Computed values

| Crystal | Symmetry | System | Method | Result | measured |
|---|---|---|---|---|---|
| ordered BaZr0.25Ti0.75O3 | #107 | - | DFT (r2SCAN) | density 6.06 g/cm^3; formation energy with respect to competing phases 7 meV per atom; cohesive energy (E_coh) 6.55 eV per atom | - |
| Ti5Nb3B8C4 | R-3m | no spin | DFT (r2SCAN) | density 5.71 g/cm^3; cohesive energy (E_coh) 7.08 eV per atom; Fermi-level density of states 0.229 per eV per atom | - |
| BaPbIn2Ge8N14 | #8 | - | DFT (r2SCAN) | density 6.66 g/cm^3; formation energy with respect to competing phases 37 meV per atom; cohesive energy (E_coh) 4.34 eV per atom | - |
| V17SiO45 | #8 | - | r2SCAN+U | density 3.44 g/cm^3; formation energy with respect to competing phases 72 meV per atom | - |
| Ag2HgGeSe2S2 | #7 | - | DFT (r2SCAN) | density 5.94 g/cm^3; formation energy with respect to competing phases -3 meV per atom; cohesive energy (E_coh) 2.90 eV per atom | - |
| Mg2ZnB30C6N24 | #147 | - | DFT (r2SCAN) | density 2.37 g/cm^3; cohesive energy (E_coh) 6.60 eV per atom | - |
| Ta5O11Cl2 | #38 | - | r2SCAN+D4 | density 6.80 g/cm^3; formation energy with respect to competing phases 58 meV per atom; Fermi-level density of states 0.18 per eV per atom | - |
| Hf18Si11N22 | #189 | - | DFT (r2SCAN) | density 9.66 g/cm^3; formation energy with respect to competing phases 144 meV per atom; cohesive energy (E_coh) 6.71 eV per atom; Fermi-level density of states 0.27 per eV per atom | - |
| Ce3CBi | #221 | - | r2SCAN+rVV10 | density 8.42 g/cm^3; cohesive energy (E_coh) 5.27 eV per atom; Fermi-level density of states 1.569 per eV per atom | - |
| lithium calcium yttrium sulfide LiCa2YS4 | #65 | - | DFT (r2SCAN) | density 2.86 g/cm^3; cohesive energy (E_coh) 4.99 eV per atom | - |
| Zr12C8S5 | #160 | - | DFT (r2SCAN) | density 5.83 g/cm^3; formation energy with respect to competing phases 71 meV per atom; cohesive energy (E_coh) 7.09 eV per atom; Fermi-level density of states 0.30 per eV per atom | - |
| NaTaO3 | R-3c | - | r2SCAN+U | density 7.08 g/cm^3; formation energy with respect to competing phases -52 meV per atom | NaTaO3 (Pnma): density = 7.127 g/cm³ (single crystal) |
| potassium yttrium selenide K2Y2Se3 | #166 | - | r2SCAN+rVV10 | density 3.68 g/cm^3; formation energy with respect to competing phases 28 meV per atom; cohesive energy (E_coh) 4.40 eV per atom; Fermi-level density of states 0.32 per eV per atom | - |
| γ-Ag2WO4 | - | - | DFT (r2SCAN) | density 7.54 g/cm^3; formation energy with respect to competing phases 19 meV per atom; cohesive energy (E_coh) 4.96 eV per atom | Ag2WO4 (high-temperature, Pnn2): density = 7.88 g/cm³ |
| aluminum molybdenum nitride Al5Mo7N14 | #20 | - | DFT (r2SCAN) | density 6.68 g/cm^3; formation energy with respect to competing phases 48 meV per atom; cohesive energy (E_coh) 5.73 eV per atom; Fermi-level density of states 0.14 per eV per atom | - |
| titanium iron cobalt silicide TiFe3Co8Si4 | #221 | - | DFT (r2SCAN) | density 7.43 g/cm^3; formation energy with respect to competing phases 15 meV per atom; cohesive energy (E_coh) 5.17 eV per atom; Fermi-level density of states 0.21 per eV per atom | - |